Computed values

Within LAK, Li2AgF3 in P-3m1 (remark: doubtful: the cell isn't fully relaxed) is found to have an onset of strong absorption (10 per μm) of 4.349 eV, a reflectance at 589 nm of 6.572 %, a refractive index at 589 nm of 1.690, an extinction coefficient at 589 nm of 0.000, a refractive index at 193 nm of 1.569 and an extinction coefficient at 193 nm of 0.570.
As measured, Sb2Se3 (Pnma) has a refractive index of 5.132 (at 633 nm, crystalline state, ellipsometry). Within rev-vdW-DF2, orthorhombic antimony selenide is found to have an onset of strong absorption (10 per μm) of 1.159 eV, a reflectance at 589 nm of 55.64 %, a refractive index at 589 nm of 5.072, an extinction coefficient at 589 nm of 2.977, a refractive index at 193 nm of 0.960 and an extinction coefficient at 193 nm of 1.563.
Cs2SnH5F in I4mm (on the lattice of Rb2SnH5F) was studied in PBEsol, where its onset of strong absorption (10 per μm) equals 4.347 eV, its reflectance at 589 nm equals 11.45 %, its refractive index at 589 nm equals 2.023, its extinction coefficient at 589 nm equals 0.000, its refractive index at 193 nm equals 2.011 and its extinction coefficient at 193 nm equals 1.237.
CaBi2TiO6 in R3 was studied in r2SCAN, where its onset of strong absorption (10 per μm) equals 3.373 eV, its reflectance at 589 nm equals 19.49 %, its refractive index at 589 nm equals 2.581, its extinction coefficient at 589 nm equals 0.000, its refractive index at 193 nm equals 2.269 and its extinction coefficient at 193 nm equals 1.660.
Cs6TaNbSe8 in P-43m (on the lattice of Cs6TaNbPo8) was studied in PBEsol, where its onset of strong absorption (10 per μm) equals 2.384 eV, its reflectance at 589 nm equals 19.43 %, its refractive index at 589 nm equals 2.569, its extinction coefficient at 589 nm equals 0.131, its refractive index at 193 nm equals 1.311 and its extinction coefficient at 193 nm equals 1.099.
Within SOGGA11-X, HgMg7S6Se2 in P3m1 is found to have an onset of strong absorption (10 per μm) of 6.055 eV, a reflectance at 589 nm of 10.20 %, a refractive index at 589 nm of 1.938, an extinction coefficient at 589 nm of 0.000, a refractive index at 193 nm of 2.410 and an extinction coefficient at 193 nm of 0.339.
Within HSE06, Zr2Pd2InP in I-42d (+0.75% biaxial strain in the (100) plane) is found to have an onset of strong absorption (10 per μm) of 1.425 eV, a reflectance at 589 nm of 49.53 %, a refractive index at 589 nm of 4.897, an extinction coefficient at 589 nm of 2.009, a refractive index at 193 nm of 1.880 and an extinction coefficient at 193 nm of 2.367.
Ca3In2O6 in I4/mmm was studied in RS-DDH, where its onset of strong absorption (10 per μm) equals 4.630 eV, its reflectance at 589 nm equals 9.009 %, its refractive index at 589 nm equals 1.858, its extinction coefficient at 589 nm equals 0.000, its refractive index at 193 nm equals 2.166 and its extinction coefficient at 193 nm equals 0.271.
PbGe2Br6 in C2/m was studied in rev-vdW-DF2, where its onset of strong absorption (10 per μm) equals 3.114 eV, its reflectance at 589 nm equals 22.83 %, its refractive index at 589 nm equals 2.830, its extinction coefficient at 589 nm equals 0.001, its refractive index at 193 nm equals 0.568 and its extinction coefficient at 193 nm equals 1.921.
Zr2HfS2Se4 in P3m1 (ε_biax = -1.5% in the (0001) plane) was studied in PBEsol0, where its onset of strong absorption (10 per μm) equals 2.559 eV, its reflectance at 589 nm equals 30.39 %, its refractive index at 589 nm equals 3.457, its extinction coefficient at 589 nm equals 0.001, its refractive index at 193 nm equals 2.639 and its extinction coefficient at 193 nm equals 1.740.
Within SOGGA, potassium hexafluororuthenate(V) (KRuF6) in R-3 is found to have an onset of strong absorption (10 per μm) of 3.328 eV, a reflectance at 589 nm of 10.24 %, a refractive index at 589 nm of 1.941, an extinction coefficient at 589 nm of 0.000, a refractive index at 193 nm of 2.270 and an extinction coefficient at 193 nm of 0.518.
Within PBEsol0, Be4ZnTe5 in I-4m2 is found to have an onset of strong absorption (10 per μm) of 4.577 eV, a reflectance at 589 nm of 20.00 %, a refractive index at 589 nm of 2.618, an extinction coefficient at 589 nm of 0.000, a refractive index at 193 nm of 3.542 and an extinction coefficient at 193 nm of 2.998.
HfZr3O8 in I-42m (ε_biax = +0.75% in the (100) plane) was studied in DD-RSH-CAM, where its onset of strong absorption (10 per μm) equals 6.952 eV, its reflectance at 589 nm equals 12.30 %, its refractive index at 589 nm equals 2.080, its extinction coefficient at 589 nm equals 0.000, its refractive index at 193 nm equals 2.541 and its extinction coefficient at 193 nm equals 0.000.
Within r2SCAN, HfTi3O8 in P422 is found to have an onset of strong absorption (10 per μm) of 3.410 eV, a reflectance at 589 nm of 21.84 %, a refractive index at 589 nm of 2.755, an extinction coefficient at 589 nm of 0.000, a refractive index at 193 nm of 2.413 and an extinction coefficient at 193 nm of 1.708.
Within HSE06, double perovskite barium magnesium tungstate is found to have an onset of strong absorption (10 per μm) of 4.874 eV, a reflectance at 589 nm of 13.12 %, a refractive index at 589 nm of 2.136, an extinction coefficient at 589 nm of 0.000, a refractive index at 193 nm of 1.762 and an extinction coefficient at 193 nm of 1.376.
Fr2KInCl6 in Fm-3m was studied in HSE06, where its onset of strong absorption (10 per μm) equals 5.960 eV, its reflectance at 589 nm equals 6.165 %, its refractive index at 589 nm equals 1.661, its extinction coefficient at 589 nm equals 0.000, its refractive index at 193 nm equals 1.698 and its extinction coefficient at 193 nm equals 0.215.
Within r2SCAN, potassium hypochromate (K3CrO4) in I-42m is found to have an onset of strong absorption (10 per μm) of 2.990 eV, a reflectance at 589 nm of 9.882 %, a refractive index at 589 nm of 1.903, an extinction coefficient at 589 nm of 0.137, a refractive index at 193 nm of 2.047 and an extinction coefficient at 193 nm of 1.094.
Within PBEsol, MgHfPb2O6 in F-43m is found to have an onset of strong absorption (10 per μm) of 3.210 eV, a reflectance at 589 nm of 21.09 %, a refractive index at 589 nm of 2.699, an extinction coefficient at 589 nm of 0.007, a refractive index at 193 nm of 1.947 and an extinction coefficient at 193 nm of 1.261.
TiHf3S6Se2 in R-3m was studied in HSE06, where its onset of strong absorption (10 per μm) equals 2.170 eV, its reflectance at 589 nm equals 32.69 %, its refractive index at 589 nm equals 3.625, its extinction coefficient at 589 nm equals 0.392, its refractive index at 193 nm equals 2.211 and its extinction coefficient at 193 nm equals 1.823.
Si3GeC6 in Cm (uniaxial strain ε = -1.2% along [100]) was studied in PBEsol, where its onset of strong absorption (10 per μm) equals 3.338 eV, its reflectance at 589 nm equals 26.30 %, its refractive index at 589 nm equals 3.105, its extinction coefficient at 589 nm equals 0.032, its refractive index at 193 nm equals 3.578 and its extinction coefficient at 193 nm equals 2.092.
Within r2SCAN, Y2ScGaN4 in I-4m2 is found to have an onset of strong absorption (10 per μm) of 2.048 eV, a reflectance at 589 nm of 31.02 %, a refractive index at 589 nm of 3.428, an extinction coefficient at 589 nm of 0.520, a refractive index at 193 nm of 2.182 and an extinction coefficient at 193 nm of 1.416.
Within rev-vdW-DF2, HfOI2 in R3m (at 0.5 GPa) is found to have an onset of strong absorption (10 per μm) of 2.563 eV, a reflectance at 589 nm of 28.56 %, a refractive index at 589 nm of 3.290, an extinction coefficient at 589 nm of 0.135, a refractive index at 193 nm of 1.925 and an extinction coefficient at 193 nm of 1.615.
Sc2MnTeO8 in Cmmm (spins ferromagnetic) was studied in r2SCAN+rVV10, where its onset of strong absorption (10 per μm) equals 2.874 eV, its reflectance at 589 nm equals 20.08 %, its refractive index at 589 nm equals 2.614, its extinction coefficient at 589 nm equals 0.149, its refractive index at 193 nm equals 2.189 and its extinction coefficient at 193 nm equals 1.099.
Within SOGGA11, GaBr2 in C2/m (at 3 GPa) is found to have an onset of strong absorption (10 per μm) of 3.359 eV, a reflectance at 589 nm of 15.49 %, a refractive index at 589 nm of 2.298, an extinction coefficient at 589 nm of 0.000, a refractive index at 193 nm of 2.109 and an extinction coefficient at 193 nm of 1.151.
Within HSE06, La2MoO6 in I-42m (under an applied pressure of 3 GPa) is found to have an onset of strong absorption (10 per μm) of 5.520 eV, a reflectance at 589 nm of 11.69 %, a refractive index at 589 nm of 2.039, an extinction coefficient at 589 nm of 0.000, a refractive index at 193 nm of 1.986 and an extinction coefficient at 193 nm of 0.854.
Within PBEsol, BeCu2GeS4 in I-4 is found to have an onset of strong absorption (10 per μm) of 1.715 eV, a reflectance at 589 nm of 30.70 %, a refractive index at 589 nm of 2.972, an extinction coefficient at 589 nm of 1.173, a refractive index at 193 nm of 2.508 and an extinction coefficient at 193 nm of 1.682.
Experiment gives unstrained ZnTe (zincblende, F-43m) a refractive index of 2.7 (300 K). Within mTASK, ZnTe in P42/mnm (+4.5% shear strain between [110] and [001]) is found to have an onset of strong absorption (10 per μm) of 3.515 eV, a reflectance at 589 nm of 19.64 %, a refractive index at 589 nm of 2.592, an extinction coefficient at 589 nm of 0.000, a refractive index at 193 nm of 2.402 and an extinction coefficient at 193 nm of 1.620.
delafossite AgAlO2 in R-3m was studied in HLE16, where its onset of strong absorption (10 per μm) equals 3.743 eV, its reflectance at 589 nm equals 12.46 %, its refractive index at 589 nm equals 2.091, its extinction coefficient at 589 nm equals 0.000, its refractive index at 193 nm equals 1.235 and its extinction coefficient at 193 nm equals 1.028.
Ag2BiScSe4 in Amm2 was studied in PBE0, where its onset of strong absorption (10 per μm) equals 2.887 eV, its reflectance at 589 nm equals 28.77 %, its refractive index at 589 nm equals 3.314, its extinction coefficient at 589 nm equals 0.009, its refractive index at 193 nm equals 1.565 and its extinction coefficient at 193 nm equals 2.079.
Experimentally, CuAlS2 (chalcopyrite, I-42d) has a refractive index of 2.4. CuAlS2 in Cm was studied in r2SCAN, where its onset of strong absorption (10 per μm) equals 2.619 eV, its reflectance at 589 nm equals 23.62 %, its refractive index at 589 nm equals 2.883, its extinction coefficient at 589 nm equals 0.137, its refractive index at 193 nm equals 3.103 and its extinction coefficient at 193 nm equals 1.499.
MgCdSe2 in Amm2 (+1% (100) biaxial strain, out-of-plane dimension fixed) was studied in SOGGA, where its onset of strong absorption (10 per μm) equals 2.799 eV, its reflectance at 589 nm equals 21.66 %, its refractive index at 589 nm equals 2.723, its extinction coefficient at 589 nm equals 0.204, its refractive index at 193 nm equals 2.349 and its extinction coefficient at 193 nm equals 2.000.
Experiment gives NaN3 (R-3m) a refractive index of 1.52 (along c). Within r2SCANh, monoclinic sodium azide is found to have an onset of strong absorption (10 per μm) of 5.955 eV, a reflectance at 589 nm of 7.671 %, a refractive index at 589 nm of 1.766, an extinction coefficient at 589 nm of 0.000, a refractive index at 193 nm of 3.566 and an extinction coefficient at 193 nm of 1.057.